DFT results

r2SCAN meta-GGA run on Mn₂Rh₂Sb (P4/nmm, tetragonal) finished: compression modulus = 120 GPa
r2SCAN meta-GGA run on Li5Ag4CuSc6In4O20 (C2/m) finished: compression modulus = 116 GPa
r2SCAN+U run on Mn5O8 (C2/m) finished: compression modulus = 157 GPa
r2SCAN meta-GGA run on K3LuF6 (Ia-3) finished: compression modulus = 34 GPa
r2SCAN meta-GGA run on Be₃Ga₇Ir₁₀ (P4mm, tetragonal) finished: compression modulus = 257 GPa
r2SCAN meta-GGA run on Mn₉Rh₂Te₉ (P-3, trigonal) finished: compression modulus = 66 GPa
DFT (PBEsol) run on LaNa₂O₅P (Pna2₁, orthorhombic) finished: compression modulus = 56 GPa
r2SCAN meta-GGA run on ordered In₁.₅Ga₀.₅O₃ (Ia-3, cubic) finished: compression modulus = 177 GPa
r2SCAN meta-GGA run on Fe₂Pt (I4/mmm, tetragonal) finished: compression modulus = 197 GPa
r2SCAN meta-GGA run on molybdenum(VI) oxide (I23, cubic) finished: compression modulus = 42 GPa
r2SCAN meta-GGA run on Cu₅S₇Sn₂ (C2, monoclinic) finished: compression modulus = 78 GPa
r2SCAN meta-GGA run on Li₁₁N₃₆Ti₂₄ (P2/m, monoclinic) finished: compression modulus = 159 GPa